Task: estimate the an optimally tuned hybrid (PBE-based) result for orthorhombic CuAl2PN4 in Pmn21.
Answer: tuned share of exact exchange at short range 27.4 % and spread of the Wannier function that it's tuned on 3.20 Å²

Task: estimate the r²SCAN+rVV10 result for trigonal Si3As in P-3m1.
Answer: shear modulus 36 GPa and Young's modulus 87 GPa

Q: What does r2SCAN meta-GGA give for hexagonal MgBeSi2C3 in P63/mmc?
A: The shear modulus is 164 GPa and the Young's modulus is 380 GPa.

Q: What does r2SCAN meta-GGA give for YZr2VO8 in I-42m?
A: The density is 5.32 g/cm³, the energy above competing phases is 60 meV/atom and the cohesive energy is 7.03 eV/atom.

Task: estimate the r2SCAN meta-GGA result for a (10-12)-oriented surface of hexagonal Sc3Ti2Ge3 in P63/mcm.
Answer: surface energy 1.6 J/m²

Task: estimate the r2SCAN meta-GGA result for orthorhombic La2CoNi in Amm2.
Answer: volume 24 Å³ per atom

Q: What does HSE06 with spin-orbit coupling where it matters, at 300 K give for tetragonal AgCuBeGeS4 in I-4?
A: The density-of-states mass of the holes in HSE06 is 1.63 mₑ.

Q: What does r²SCAN+rVV10 give for trigonal MgBe2P2 in P-3m1?
A: The theoretical least direct gap is 3.09 eV.